[transition-state theory on rev-vdW-DF2//r²SCAN+rVV10] (110) surface of silicon with every outermost atom terminated by a single hydrogen atom, etch step (*Si)(*SiH)2SiH + HCl(g) → (*SiH)2SiHCl + *SiH (HCl breaking the Si-Si back bond), periodic slab with a lateral area of 1.25 nm² (remark: r2SCAN+rVV10 missed its lab check on barriers): common logarithm of the rate in s⁻¹ per empty site for crossing the barrier from the gas at 1 Torr and 25 °C = -28.2, common logarithm of the rate in s⁻¹ per empty site for crossing the barrier from the gas at 1 Torr and 250 °C = -14.8, common logarithm of the rate in s⁻¹ per empty site for crossing the barrier from the gas at 1 Torr and 600 °C = -7.5, log base 10 of the per-second reaction rate constant of the adsorbed species at 25 °C = -21.7
[transition-state theory on r²SCAN+rVV10] amorphous SiO2 with 4.1 OH per nm², etch step (*O)2SiF2 + HF(g) → (*O)SiF3 + *OH (HF breaking the Si-O back bond), at a site where one Si atom starts bonded to F at 1.58, F at 1.58, O at 1.59, O at 1.61 Å, 1.45 nm² cell (remark: this method missed its lab check on barriers; one patch of a glass that a learned potential made; one site of one small amorphous model; the surface is metastable, as it has a lower form): log10 of the pseudo-first-order rate constant in s⁻¹ per free site, from the gas at 1 Torr and 25 °C = -4.3, log10 of the pseudo-first-order rate constant in s⁻¹ per free site, from the gas at 1 Torr and 250 °C = -1.4, log10 of the pseudo-first-order rate constant in s⁻¹ per free site, from the gas at 1 Torr and 600 °C = 0.2, log10 of the kinetic constant in s⁻¹ for the adsorbed molecule passing over the barrier at 25 °C = 0.1, log10 of the kinetic constant in s⁻¹ for the adsorbed molecule passing over the barrier at 250 °C = 5.4, log10 of the kinetic constant in s⁻¹ for the adsorbed molecule passing over the barrier at 600 °C = 8.2